Simulation summary

Crystal	Symmetry	Theory	Result
NiPd5Ga2	Pbam	r²SCAN	states at the Fermi level per eV per atom of its element (Ni 3d) 1.27; states at the Fermi level per eV per atom of its element (Pd 4d) 0.27; states at the Fermi level per eV per atom of its element (Ga 4s) 0.14; states at the Fermi level per eV per atom of its element (Ga 4p) 0.21
VFe2	I4/mmm, No. 139	r²SCAN	states at the Fermi level per eV per atom of its element (V 3d) 0.39; states at the Fermi level per eV per atom of its element (Fe 3d) 0.29
Sc6C2PS3	C2/m, No. 12	r²SCAN	states at the Fermi level per eV per atom of its element (Sc 3d) 0.31; states at the Fermi level per eV per atom of its element (C 2p) 0.045; states at the Fermi level per eV per atom of its element (P 3p) 0.035; states at the Fermi level per eV per atom of its element (S 3p) 0.034
LiAcPd2Ge2	P-3m1	r²SCAN	states at the Fermi level per eV per atom of its element (Ac 6d) 0.59; states at the Fermi level per eV per atom of its element (Ac 5f) 0.11; states at the Fermi level per eV per atom of its element (Pd 4d) 0.25; states at the Fermi level per eV per atom of its element (Ge 4s) 0.034; states at the Fermi level per eV per atom of its element (Ge 4p) 0.45